DFT results

Calculations on Na on the Al site in α-aluminum(III) oxide (space group R-3c) (charge +1, spin 3/2, about C3 symmetry, nucleus: Al with 6 O at 1.83 to 2.00 Å, 1.86 Å from the atom with the most spin, mean of 3 alike) with HSE06 (remark: the ground state is unsure; the isotropic part lacks core polarization) yield a principal ²⁷Al hyperfine value (smallest in size) of -4.88 MHz, a principal ²⁷Al hyperfine value (middle in size) of -5.64 MHz and a principal ²⁷Al hyperfine value (largest in size) of -6.04 MHz.

Calculations on a complex of Zn on the Al site and a missing N atom in wurtzite aluminium nitride (space group P6₃mc) (charge +1, spin 1/2, about Cs symmetry, nucleus: Al with 4 N at 1.87 to 1.92 Å, 2.99 Å from the atom with the most spin, mean of 2 alike) with HSE06 (remark: rough, as it's sensitive to the k-mesh; the isotropic part lacks core polarization) yield a principal ²⁷Al hyperfine value (smallest in size) of 9.72 MHz, a principal ²⁷Al hyperfine value (middle in size) of 9.84 MHz and a principal ²⁷Al hyperfine value (largest in size) of 11.8 MHz.